First-principles data

HSE06 gives C12H11N3O7 in P-1 a theoretical smallest direct gap of 3.11 eV and a theoretical SOC-corrected band gap of 3.08 eV. r2SCAN gives Al₁₅Er₄Gd in R3̄m (remark: 4f moments left out) a d ln μ/d ln V of the magnetic moment μ of 0.05 and a bulk modulus (K) of 81.5 GPa. r2SCAN shifted to the HSE06 gap predicts that N₆Sr₇Ti in Pbcn has a refractive index extrapolated to infinite wavelength of 2.38, a high-frequency dielectric constant of 5.69, an index of refraction at 589 nm of 2.58, a long-wavelength birefringence of 0.032, a Δn at 589 nm of 0.068 and a photon energy hν at the 1 per micron onset of direct absorption of 2.73 eV. r2SCAN predicts that Al₃CaRh₂ in Cmcm has a volume of 18.1 Å³ per atom.